At the DFT-r2SCAN level, the (Cuᵢ–N_{O}) defect complex in monoclinic HfO₂ (charge 0, on the O site with 4 Hf at 2.14 to 2.25 Å, atom: Hf with 6 O at 2.08 to 2.33 Å, 1 N at 2.17 Å and 1 Cu at 2.56 Å, 2.2 Å from the defect) shows a ground-state partial charge on hafnium from Bader analysis of 2.57 e and a Hf Bader charge variation ΔQ with respect to the perfect lattice of -0.09 e.